Simulation summary

When Co4GeNi (space group P-6m2, No. 187) (2.5 GPa) is calculated with PBEsol, the cell volume per atom is 10.9 Å³/atom.
We ran r2SCAN on MoRu2Ir2Al4 (space group P3m1) (+1.5% uniaxial strain along [0001]) and found that its unit cell dimension a is 4.062 angstrom, its lattice parameter c is 10.64 angstrom, its ρ is 8.635 g/cm^3, its average nearest-neighbour interatomic distance is 2.490 angstrom, its smallest first-neighbour distance of molybdenum is 2.491 angstrom and its distance from Mo to its farthest first-shell neighbor is 2.686 angstrom.
When Ge3HfN8SiSn (space group Pm, No. 6) (+1.5% axial strain in the [100] direction) is calculated with PBE, the conduction-band effective mass is 0.27 mₑ.
We ran SevenNet-0+D3(BJ) (machine-learned potential) on RbLuSe2 (space group R-3m) (-1.5% uniaxial strain along [0001]) and found that its ΔE vs. the undeformed cell is 1.226 meV atom⁻¹ and its axial stress under uniaxial loading (tensile positive) is -0.903 GPa.